bismuth selenide (BiSe2) [C2/m, no. 12], (001) facet by HSE06, as a correction to r2SCAN+rVV10 (remark: from the mean of two unlike faces) → HSE06 E_vac − E_VBM at the most stable surface 4.94 eV, depth of the HSE06 conduction band minimum below the vacuum level 3.82 eV
ErAgTe2 [P-421m] by the study of doping limits (r2SCAN, against HSE06's band edges) → n-type Fermi-level pinning position below the conduction band edge 0.65 eV, p-type doping limit above the VBM -0.26 eV, lesser of the p-type doping limit above E_V and the n-type doping limit below E_C -0.26 eV
cubic SrTiO3, Co interstitial defect (Co_i) by a hydrogen-like model (on r2SCAN's band mass) (remark: a hydrogen-like estimate) → donor transition level below the conduction band minimum 0.00 eV
1T-ZrS2 [P-3m1] by r2SCAN+D4 → equilibrium crystal shape (ECS) elongation 1, flatness of the Wulff construction 5.74, Wulff area fraction of the main facet family 72 %, area-weighted mean surface energy from the Wulff construction 0.27 J/m2, nanoparticle formation energy (size 5 nm) -1.725 eV per atom, equilibrium morphology sphericity 0.59
BaZn(CN2)2 [Pbca] by an optimally tuned hybrid (PBE-based, with a spin-orbit correction) → theoretical optimally tuned hybrid-functional separation between the lowest direct gap and the fundamental gap 0.11 eV
ScCu4Zn8 intermetallic [I4/mmm, no. 139] by DFT-r2SCAN → modulus of rigidity 46 GPa, Young's modulus of elasticity 122 GPa
L11 PtCu(01-12) [R-3m, no. 166] by RPBE → adsorption energy of atomic oxygen at the GGA-RPBE level 1.252 eV, RPBE adsorption energy of OOH 3.88 eV, RPBE-calculated ΔE_ads(O) − ΔE_ads(OOH) -2.63 eV
yttrium gallium oxide (Y4Ga2O) [I4/mmm, no. 139] by DFT-r2SCAN → theoretical density 5.25 g/cc, decomposition energy ΔE_d (compound minus competing phases) 69 meV/atom, atomisation energy per atom 4.89 eV per atom, N(E_F) 0.25 per eV per atom